At the PBE0-D3(BJ) on r²SCAN+rVV10 geometries level, one NO molecule in hydrogenated amorphous silicon carbon nitride (SiCN:H) with 21 at.% H (model composition Si46N32C26H28) (at the bottleneck in one periodic cell, closest contact 1.93 Å between O of the gas and H of the glass, opening centred 1.83 Å from the nearest atom of the undisturbed structure) (remark: not checked against measurements; the glass is a bond-switching model; the search can miss sites where the gas takes an electron or reacts; for the intact gas, which may also react with the glass; the gas reacts beyond the saddle) shows a barrier to permeation (highest point of the easiest path through the glass, relative to the free gas) of 1.01 eV and a barrier to diffusion (highest point of the easiest path through the glass, relative to the lowest site) of 1.32 eV. At the r²SCAN+rVV10 level, one HCl molecule in amorphous silicon oxycarbide with 9% C and no H (modelled as Si42C10O64) (at one cell's bottleneck, in a ring of 8 Si, 2 C and 6 O atoms, centred 1.79 Å from the nearest atom of the undisturbed glass, closest contact H to O 1.58 Å) (remark: not checked against measurements; the glass is a bond-switching model; for the intact gas, which may also react with the glass) shows a barrier to permeation (highest point of the easiest path through the glass, relative to the free gas) of 4.07 eV, a barrier to diffusion (highest point of the easiest path through the glass, relative to the lowest site) of 4.56 eV and a zero-point correction to the barrier to permeation of 0.09 eV. According to r²SCAN on r²SCAN+rVV10 geometries, one CO molecule in amorphous SiO2 of ordinary density, built by bond switching (at one cell's bottleneck, in a ring of 10 Si and 10 O atoms, centred 2.5 Å from the nearest atom of the undisturbed glass, closest contact O to O 2.68 Å) (remark: not checked against measurements; the glass is a bond-switching model) has a barrier to permeation (highest point of the easiest path through the glass, relative to the free gas) of 0.48 eV and a barrier to diffusion (highest point of the easiest path through the glass, relative to the lowest site) of 0.59 eV. At the PBE0-D3(BJ) on r²SCAN+rVV10 geometries level, one Kr atom in OSG (SiCOH) with one methyl group per three Si atoms (modeled as Si30C10O55H30) (remark: not checked against measurements; the glass is a bond-switching model) shows a barrier to permeation (highest point of the easiest path through the glass, relative to the free gas, median over 5 cells) of 0.71 eV and a barrier to diffusion (highest point of the easiest path through the glass, relative to the lowest site, median over 5 cells) of 1.03 eV. At the r²SCAN on r²SCAN+rVV10 geometries level, one HCl molecule in amorphous SiOCN (hydrogen content 11 at.%, cell composition Si40O40N18C10H14) (at the bottleneck in one periodic cell, closest contact 2.07 Å between H of the gas and O of the glass, opening centred 1.96 Å from the nearest atom of the undisturbed structure) (remark: not checked against measurements; the glass is a bond-switching model; for the intact gas, which may also react with the glass) shows a barrier to permeation (highest point of the easiest path through the glass, relative to the free gas) of 0.47 eV and a barrier to diffusion (highest point of the easiest path through the glass, relative to the lowest site) of 0.84 eV. At the r²SCAN on r²SCAN+rVV10 geometries level, one Ne atom in porous organosilica glass (SiCOH) with Me/Si = 2/3 (simulation cell: Si27C18O45H54) (remark: not checked against measurements; the glass is a bond-switching model; in some cells what the saddle joins is unconfirmed, or a lower path may be missing, or the top is approximate, as no saddle converged) shows a barrier to permeation (highest point of the easiest path through the glass, relative to the free gas, median over 5 cells) of -0.02 eV and a barrier to diffusion (highest point of the easiest path through the glass, relative to the lowest site, median over 5 cells) of 0.03 eV. According to PBE0-D3(BJ) on r²SCAN+rVV10 geometries, one Cl2 molecule in borophosphosilicate glass with three B and two P to 14 Si (modelled as Si28B6P4O75) (remark: not checked against measurements; the glass is a bond-switching model; in some cells a lower path may be missing) has a barrier to permeation (highest point of the easiest path through the glass, relative to the free gas, median over 5 cells) of 1.52 eV and a barrier to diffusion (highest point of the easiest path through the glass, relative to the lowest site, median over 5 cells) of 1.71 eV. At the PBE0-D3(BJ) on r²SCAN+rVV10 geometries level, one triplet O2 molecule in a-SiC:H with 42 at.% H (modeled as Si40C44H60) (diffusion bottleneck in one simulation cell, ring of 9 Si + 9 C, center 1.66 Å from the nearest unperturbed host atom, closest contact d(O–H) = 1.87 Å) (remark: not checked against measurements; the glass is a bond-switching model; the search can miss sites where the gas takes an electron or reacts) shows a barrier to permeation (highest point of the easiest path through the glass, relative to the free gas) of 1.68 eV and a barrier to diffusion (highest point of the easiest path through the glass, relative to the lowest site) of 1.66 eV. According to PBE0-D3(BJ) on r²SCAN+rVV10 geometries, one H2 molecule in amorphous Si44N62H26 (a model of SiN:H at 20 at.% H concentration) (in the ring of 6 Si and 6 N atoms forming one cell's bottleneck, centred 1.23 Å from the nearest atom of the undisturbed network, closest approach 1.65 Å (H to H)) (remark: not checked against measurements; the glass is a bond-switching model) has a barrier to permeation (highest point of the easiest path through the glass, relative to the free gas) of 1.41 eV and a barrier to diffusion (highest point of the easiest path through the glass, relative to the lowest site) of 1.60 eV. According to r²SCAN on r²SCAN+rVV10 geometries, one Kr atom in hydrogenated amorphous silicon carbon nitride (SiCN:H) with 39 at.% H (model composition Si36N22C28H54) (at the bottleneck in one periodic cell, closest contact 2.40 Å between Kr of the gas and H of the glass, opening centred 1.34 Å from the nearest atom of the undisturbed structure) (remark: not checked against measurements; the glass is a bond-switching model) has a barrier to permeation (highest point of the easiest path through the glass, relative to the free gas) of 2.54 eV and a barrier to diffusion (highest point of the easiest path through the glass, relative to the lowest site) of 2.62 eV. According to PBE0-D3(BJ) on r²SCAN+rVV10 geometries, one Cl2 molecule in amorphous Si4O5N2 network (at the migration bottleneck of one glass model, inside a ring with 6 Si, 1 N and 5 O members, centred 1.95 Å from the nearest atom before gas insertion, tightest contact 2.65 Å from guest Cl to host O) (remark: not checked against measurements; a learned potential made the glass; for the intact gas, which may also react with the glass) has a barrier to permeation (highest point of the easiest path through the glass, relative to the free gas) of 2.56 eV and a barrier to diffusion (highest point of the easiest path through the glass, relative to the lowest site) of 3.04 eV. At the rev-vdW-DF2 on r²SCAN+rVV10 geometries level, one He atom in amorphous GeS2 network (at the bottleneck in one periodic cell, closest contact 2.66 Å between He of the gas and S of the glass, opening centred 2.25 Å from the nearest atom of the undisturbed structure) (remark: not checked against measurements; a learned potential made the glass) shows a barrier to permeation (highest point of the easiest path through the glass, relative to the free gas) of 0.34 eV and a barrier to diffusion (highest point of the easiest path through the glass, relative to the lowest site) of 0.39 eV.